Simulation summary

Formula	Case	Theory	Remark	Zn 2p3/2 BE shift from the substrate signal [eV]
hydroxylated wurtzite ZnO(0001) (5.6 bridging OH/nm²)	surface Zn atom (bonded to 4 O; 1.3 Å below the adsorbate-free surface's top heavy atom; one of 2 alike) beside intact adsorbed H2O2, coverage 0.92 per nm²	PBEsol ΔSCF on r2SCAN+rVV10 geometries	the slab has an unscreened polarization field; the slab's own field lowers the top's lines by roughly 0.2 eV against the substrate's; at best metastable, as a reacted form is lower; a bond of the surface opens	0.54